DFT (r2SCAN) run on YRuAl5 [P4/mmm] finished: 4d-projected local density of states at the Fermi level per eV per yttrium atom = 0.43, 4d-projected local density of states at the Fermi level per eV per ruthenium atom = 0.52, 3p-projected local density of states at the Fermi level per eV per aluminum atom = 0.22
DFT (r2SCAN) run on Sr2Pd15Au2 [R-3m] finished: mean Bader atomic volume of strontium = 17.6 Å3, mean Bader atomic volume of palladium = 17.2 Å3, mean Bader atomic volume of gold = 19.0 Å3